crystal	symmetry	functional	hole mass (harmonic mean over directions) [m_e]	shear modulus (Hill average) [GPa]	Young's modulus (Hill average) [GPa]	elastic constant C11 [GPa]	elastic constant C12 [GPa]
Li2BaTa2O7	No. 139	DFT (PBEsol)	1.415	81.73	198.8	352.6	109.2